DFT results

LDA gives a bilayer of GaSe-type Ga2SSe (Se-Ga-Ga-S from the bottom) on HfS2 sliding from AbC AccA to AbC BaaB stacking (stacking listed bottom to top, anions in uppercase, layers strained to a common in-plane lattice constant) (remark: not checked against measurements) a maximum interlayer shear stress for sliding out of AbC AccA stacking of 415 MPa.